1. SrPtCuAl₅ (Imm2): HSE calculated band gap 0.00 eV
2. RuPdAs (F4̄3m), (110) surface, d_slab = 10.1 Å: GAM work function 4.50 eV
3. Sr5MgZn2 (Fmmm), La substituting for Sr (9-fold site), 1 in 20: r²SCAN substitution energy 0.19 eV
4. RaAg₂SiSe₄ (I222), (001) surface, d_slab = 4.2 Å: GGA-PBEsol surface energy 0.34 J/m²
5. Y₃AsS₂ (P3̄m1), (101̄0) surface, d_slab = 6.8 Å: SOGGA work function 3.39 eV
6. Pd₂Au₃Sn₂ (C2/m), (110) surface, d_slab = 9.8 Å: GGA-PBEsol surface energy 0.92 J/m²
7. Tl₅BiSe₄ (C2/m), (100) surface, d_slab = 8.4 Å: HSE calculated band gap 1.10 eV
8. Cu₂ZnSnS₄ (P4̄2m), neutral tin monovacancy (VSn), 32 atoms per supercell: r²SCAN mean outward shift of the defect site's first shell of neighbours -0.072 Å, largest shift of a host atom 0.131 Å
9. Sn₄GeTe₅ (R3̄m), (112̄0) surface, d_slab = 6.6 Å: HSE (remark: doubtful: the cells may differ in a second way, such as a distortion that only some of them made, so their differences needn't come from the stated change) calculated smallest direct gap 0.430 eV
10. ScMnSi (P4/nmm), (100) surface, 9.4 Å film: GGA-PBEsol work function 3.99 eV
11. PdPt₂Zn₂O₈ (C2): MACE-MPA-0 (machine-learned potential) volume 12.0 Å³ per atom
12. HfTi2Al4 (I4/mmm), (101) surface, 8.3 Å film: GGA-PBEsol surface energy 1.88 J/m²
13. Ru₄Si₃Ge₃ (C222): LDA (remark: doubtful: it includes the strain energy of another functional's geometry) energy of mixing from Ru2Ge3 and Ru2Si3 in the P-4c2 structure 20.43 meV/atom
14. Pd₅Pt₃Si (Imm2): PET-MAD-S 1.6 (machine-learned potential) bulk modulus 176 GPa
15. GaAl₂P₃ (C222₁), (110) surface, d_slab = 5.2 Å: mBEEF electron affinity 4.13 eV
16. Ga3Se2S (P3m1), P substituting for Se (site 4 of 4), 1 in 12: DD-RSH-CAM (remark: doubtful) net spin moment of the cell 1 μB